Compound, Symmetry, Case, Method, Result, expt.
Ca3Y5As4, No. 166, nonmagnetic calculation, DFT (r2SCAN), crystallographic density Dx 3.83 g/cm3; cohesive energy Ec 4.36 eV atom⁻¹; total DOS at the Fermi energy 0.665 per eV per atom, -
CsCd2As4, I4/mmm, -, DFT (r2SCAN), crystallographic density Dx 5.29 g/cm3; total DOS at the Fermi energy 0.33 per eV per atom, -
hexagonal MnCoGe, P63/mmc, -, DFT (r2SCAN), crystallographic density Dx 8.10 g/cm3; energy above the convex hull of competing phases 67 meV per atom; cohesive energy Ec 4.12 eV atom⁻¹; total DOS at the Fermi energy 0.37 per eV per atom, -
EuYbSnCl6, No. 174, -, r2SCAN+rVV10, crystallographic density Dx 5.18 g/cm3; cohesive energy Ec 3.99 eV atom⁻¹, -
MgHfBi, P4/nmm, -, DFT (r2SCAN), crystallographic density Dx 9.53 g/cm3; energy above the convex hull of competing phases -59 meV per atom; cohesive energy Ec 3.76 eV atom⁻¹; total DOS at the Fermi energy 0.25 per eV per atom, -
V2CAs MAX phase, -, -, DFT (r2SCAN), crystallographic density Dx 6.66 g/cm3; energy above the convex hull of competing phases 12 meV per atom; cohesive energy Ec 5.58 eV atom⁻¹; total DOS at the Fermi energy 0.59 per eV per atom, density = 6.63 g/cm³ (theoretical density from lattice parameters)
Y2AlSi2, No. 71, -, DFT (r2SCAN), crystallographic density Dx 4.26 g/cm3; energy above the convex hull of competing phases -14 meV per atom; cohesive energy Ec 5.01 eV atom⁻¹; total DOS at the Fermi energy 0.46 per eV per atom, -
LiTlO2, I41/amd, -, DFT (r2SCAN), crystallographic density Dx 8.46 g/cm3; energy above the convex hull of competing phases 33 meV per atom; cohesive energy Ec 3.57 eV atom⁻¹, -
Mg2NiPd, No. 225, -, DFT (PBEsol), crystallographic density Dx 6.06 g/cm3; total DOS at the Fermi energy 0.56 per eV per atom, -
ThPN3, No. 221, -, hybrid DFT (HSE06), crystallographic density Dx 10.29 g/cm3, -
Rb2LiVO4, No. 7, -, r2SCAN+rVV10, crystallographic density Dx 3.79 g/cm3; cohesive energy Ec 4.89 eV atom⁻¹, -
rucklidgeite (PbBi2Te4), -, -, r2SCAN+rVV10, crystallographic density Dx 7.78 g/cm3; energy above the convex hull of competing phases -2 meV per atom; cohesive energy Ec 2.94 eV atom⁻¹, density = 7.92 g/cm³ (trigonal)
ScIrGa, No. 62, -, DFT (PBE), crystallographic density Dx 9.82 g/cm3; energy above the convex hull of competing phases -61 meV per atom; cohesive energy Ec 5.54 eV atom⁻¹; total DOS at the Fermi energy 0.55 per eV per atom, -
TiNbCN, No. 123, -, DFT (r2SCAN), crystallographic density Dx 6.63 g/cm3; energy above the convex hull of competing phases 67 meV per atom; cohesive energy Ec 7.10 eV atom⁻¹; total DOS at the Fermi energy 0.38 per eV per atom, -
BiCl2, No. 68, -, r2SCAN+D4, crystallographic density Dx 5.32 g/cm3; energy above the convex hull of competing phases 63 meV per atom, -
β-Zn2(SeO3)Cl2, -, -, r2SCAN+rVV10, crystallographic density Dx 3.76 g/cm3; energy above the convex hull of competing phases 1 meV per atom; cohesive energy Ec 3.46 eV atom⁻¹, "Zn2(SeO3)Cl2 (α, orthorhombic, Pccn): density = 3.64 g/cm³ (calculated from X-ray cell)"
NaHg3, Pm-3m, -, DFT (r2SCAN), crystallographic density Dx 10.47 g/cm3; energy above the convex hull of competing phases 15 meV per atom; cohesive energy Ec 0.82 eV atom⁻¹; total DOS at the Fermi energy 0.29 per eV per atom, -
Tl3Cu3Ta2S8, No. 5, -, DFT (r2SCAN), crystallographic density Dx 5.87 g/cm3; energy above the convex hull of competing phases -8 meV per atom; cohesive energy Ec 4.38 eV atom⁻¹, -
Pb2Bi2HgTe5, No. 164, -, r2SCAN+rVV10, crystallographic density Dx 7.97 g/cm3; energy above the convex hull of competing phases 34 meV per atom; cohesive energy Ec 2.75 eV atom⁻¹, -
GeAsSe, No. 12, -, r2SCAN+D4, crystallographic density Dx 4.41 g/cm3, "GeAsSe (Pnna): density = 5.03 g/cm³ (X-ray density, X-ray diffraction)"
GaTeCl, No. 58, -, optB86b-vdW, crystallographic density Dx 4.47 g/cm3; energy above the convex hull of competing phases -46 meV per atom, GaTeCl (phase not stated): density = 4.17 g/cm³
Si3O4NCl, No. 8, -, DFT (r2SCAN), crystallographic density Dx 2.70 g/cm3; energy above the convex hull of competing phases 32 meV per atom; cohesive energy Ec 5.93 eV atom⁻¹, -
alpha-NbO(PO4), -, -, DFT (r2SCAN), crystallographic density Dx 4.00 g/cm3; cohesive energy Ec 6.12 eV atom⁻¹, -
Ba3Mg26P6, No. 123, -, DFT (r2SCAN), crystallographic density Dx 2.51 g/cm3; energy above the convex hull of competing phases 62 meV per atom; cohesive energy Ec 2.45 eV atom⁻¹; total DOS at the Fermi energy 0.31 per eV per atom, -
ScMo2, No. 227, -, DFT (r2SCAN), crystallographic density Dx 7.24 g/cm3; energy above the convex hull of competing phases 22 meV per atom; cohesive energy Ec 5.07 eV atom⁻¹; total DOS at the Fermi energy 1.01 per eV per atom, -
SrPd2In2, I4/mmm, -, DFT (PBEsol), crystallographic density Dx 7.49 g/cm3; total DOS at the Fermi energy 0.45 per eV per atom, -
SrPd2As2, I4/mmm, -, DFT (r2SCAN), crystallographic density Dx 7.52 g/cm3; energy above the convex hull of competing phases 1 meV per atom; cohesive energy Ec 3.99 eV atom⁻¹; total DOS at the Fermi energy 0.37 per eV per atom, -
Ac3InO6, No. 148, -, DFT (r2SCAN), crystallographic density Dx 8.06 g/cm3; energy above the convex hull of competing phases 69 meV per atom; cohesive energy Ec 6.13 eV atom⁻¹, -
SrCaICl3, No. 4, -, r2SCAN+rVV10, crystallographic density Dx 3.46 g/cm3; energy above the convex hull of competing phases 37 meV per atom; cohesive energy Ec 4.19 eV atom⁻¹, -
Cs2ZrF6, No. 164, -, DFT (r2SCAN), crystallographic density Dx 4.43 g/cm3; energy above the convex hull of competing phases -36 meV per atom; cohesive energy Ec 5.06 eV atom⁻¹, -
delafossite LaCuO2, -, -, DFT (r2SCAN), crystallographic density Dx 5.33 g/cm3; energy above the convex hull of competing phases 18 meV per atom, -
LiPtAl, F-43m, -, DFT (r2SCAN), crystallographic density Dx 7.62 g/cm3; cohesive energy Ec 4.27 eV atom⁻¹; total DOS at the Fermi energy 0.321 per eV per atom, -